DFT results

We ran PBE0-D3(BJ)//ωB97X-D3(BJ) on gaseous CH2NMe2 (name: dimethylaminomethyl radical) and found that its adiabatic ionization energy is 5.63 eV.

When gaseous TaCl4(OtBu) (name: (tert-butoxo)tetrachlorotantalum) is calculated with ωB97M-V//ωB97X-D3(BJ) (remark: not checked against measurements), the adiabatic ionization energy is 9.58 eV, the vertical electron affinity EA_v is 1.86 eV, the adiabatic EA is 2.17 eV and the vertical electron detachment energy of the anion is 2.51 eV.

We ran CCSD(T)//ωB97X-D3(BJ) on gaseous BiH2 (name: bismuth dihydride) and found that its adiabatic ionization energy is 8.12 eV.

We ran r²SCAN-D4//ωB97X-D3(BJ) on gaseous SiOF (name: fluorooxosilicon) and found that its adiabatic ionization energy is 10.22 eV.

When gaseous C5H9 (SMILES [CH]1CCCC1) is calculated with ωB97M-V//ωB97X-D3(BJ) (remark: not checked against measurements), the adiabatic ionization energy is 7.00 eV.

When gaseous GeBrI (name: bromoiodogermylene) is calculated with r²SCAN-D4//ωB97X-D3(BJ) (remark: not checked against measurements), the adiabatic ionization energy is 9.12 eV and the adiabatic EA is 1.82 eV.

We ran CCSD(T)//ωB97X-D3(BJ) on gaseous CF3CO (name: trifluoroacetyl radical) and found that its adiabatic ionization energy is 8.55 eV and its adiabatic EA is 1.57 eV.

When gaseous ZrCl2(OSiMe3) (name: dichloro(trimethylsiloxo)zirconium) is calculated with ωB97M-V//ωB97X-D3(BJ) (remark: not checked against measurements), the adiabatic ionisation potential (AIP) for forming the rearranged cation is 6.68 eV.

We ran r²SCAN-D4//ωB97X-D3(BJ) on gaseous CHClBrI (name: bromochloroiodomethane) (remark: not checked against measurements) and found that its adiabatic ionisation potential (AIP) for forming the rearranged cation is 9.34 eV, its vertical electron affinity EA_v is 0.54 eV, its adiabatic electron affinity (anion is a weakly bound complex of fragments) is 1.73 eV and its anion VDE (anion is a weakly bound complex of fragments) is 3.22 eV.

We ran B2GP-PLYP-D3(BJ)//ωB97X-D3(BJ) on gaseous CoCl (name: cobalt monochloride) (remark: not checked against measurements; spin-contaminated; an electronic state is unsure) and found that its adiabatic ionization energy is 8.26 eV, its vertical electron affinity EA_v is 1.57 eV, its adiabatic EA is 1.70 eV and its vertical electron detachment energy of the anion is 1.91 eV.

We ran ωB97M-V//ωB97X-D3(BJ) on gaseous GaEtCl2 (name: dichloro(ethyl)gallium) (remark: not checked against measurements) and found that its adiabatic ionization energy is 9.69 eV, its adiabatic EA is 1.15 eV and its vertical electron detachment energy of the anion is 2.33 eV.

When gaseous NiOF (name: fluorooxonickel) is calculated with PBE0-D3(BJ)//ωB97X-D3(BJ) (remark: not checked against measurements; the double hybrid and the other functionals disagree; a ground state's spin is unsure), the adiabatic ionization energy is 11.50 eV.